First-principles data

the reaction cyclo[C(CHCH3)CHCH(O)CHCHCH]* → cyclo[C(CHCH2)CHCH(O)CHCHCH]* + H* on Mo(111)
functional: rev-vdW-DF2
remark: this method missed its lab check
forward barrier E$_{a}$,fwd, referenced to the adsorbed reactant: 0.35 eV

the reaction SiH3CH3* → CH3* + SiH3* on Si-terminated Mo3Si(110)
functional: rev-vdW-DF2
remark: this method missed its lab check
forward barrier E$_{a}$,fwd, referenced to the adsorbed reactant: 0.89 eV
transition-state energy referenced to the vapor-phase reactant: -0.54 eV

the reaction RuO(CH2CHCH2)* → Ru(CH2CHCH2)* + O* on Ru(0001)
functional: rev-vdW-DF2
remark: this method missed its lab check
forward barrier E$_{a}$,fwd, referenced to the adsorbed reactant: 0.38 eV

the reaction CH3CHCH3* → CH3CCH3* + H* on W(110)
functional: RPBE//rev-vdW-DF2
forward barrier E$_{a}$,fwd, referenced to the adsorbed reactant: 0.56 eV

the reaction iPr-amd* → CH3CH(CH3)NC(CH3)NC(CH3)CH3* + H* on Al/Ni-terminated NiAl(110), iPr-amd: N,N'-diisopropylacetamidinate
functional: r²SCAN+rVV10//rev-vdW-DF2
remark: the same calculation in rev-vdW-DF2 missed its lab check
forward barrier E$_{a}$,fwd, referenced to the adsorbed reactant: 1.16 eV

the reaction SiH2F2* → SiHF2* + H* on Ni/Si-terminated NiSi(010) (axes b < a < c)
functional: RPBE//rev-vdW-DF2
forward barrier E$_{a}$,fwd, referenced to the adsorbed reactant: 0.18 eV
transition-state energy referenced to the vapor-phase reactant: -0.03 eV

breakup of surface-bound SiH$_{2}$OC(CH$_{3}$)(CHC(CH$_{3}$)(O)) into surface-bound acac and SiH$_{2}$ fragments on the PtSi(011) slab terminated by silicon (bulk cell edges b < a < c), acac: acetylacetonate
functional: rev-vdW-DF2
remark: this method missed its lab check; a much lower path may exist
forward barrier E$_{a}$,fwd, referenced to the adsorbed reactant: 1.24 eV

*Ta(CH$_{3}$)Cl$_{2}$ → *TaCl$_{2}$ + *CH$_{3}$ on the Al-terminated (110) facet of Al$_{3}$Ta
functional: optB88-vdW//rev-vdW-DF2
remark: the same calculation in rev-vdW-DF2 missed its lab check
forward barrier E$_{a}$,fwd, referenced to the adsorbed reactant: 0.59 eV

the reaction CHNH2* → NH2* + CH* on Ir(111)
functional: r²SCAN+rVV10//rev-vdW-DF2
remark: the same calculation in rev-vdW-DF2 missed its lab check
forward barrier E$_{a}$,fwd, referenced to the adsorbed reactant: 1.14 eV

SiI$_{2}$OC(CH$_{3}$)(CHC(CH$_{3}$)(O))(a) fragmentation to acac(a) + SiI$_{2}$(a) on (111)-oriented CoSi$_{2}$ with a terminating layer of Si, acac: acetylacetonate
functional: optB88-vdW//rev-vdW-DF2
remark: the same calculation in rev-vdW-DF2 missed its lab check
forward barrier E$_{a}$,fwd, referenced to the adsorbed reactant: 0.55 eV

formation of Al(CH$_{3}$CH(CH$_{2}$)CH$_{3}$)2* and Me-amd* from Al(CH$_{3}$CH(CH$_{2}$)CH$_{3}$)2(Me-amd)* on an Al$_{3}$Sc(111) slab terminated by aluminum and scandium, Me-amd: N,N'-dimethylacetamidinate
functional: RPBE//rev-vdW-DF2
remark: the reactant is unbound in this method, so this means little
forward barrier E$_{a}$,fwd, referenced to the adsorbed reactant: 0.38 eV

surface reaction CH$_{2}$C(C)O_ads → CHC(C)O_ads + H_ads on single-crystal Rh(211)
functional: RPBE//rev-vdW-DF2
forward barrier E$_{a}$,fwd, referenced to the adsorbed reactant: 0.66 eV